Simulation summary

According to LDA, Sc3NiGa3Si2 (No. 157) has an electronic DOS in a window of about ±0.4 eV centered on the Fermi energy of 0.451 states/eV per atom. According to PBEsol, Ag12InSn3 (No. 123) has an electronic DOS in a window of about ±0.4 eV centered on the Fermi energy of 0.318 states/eV per atom.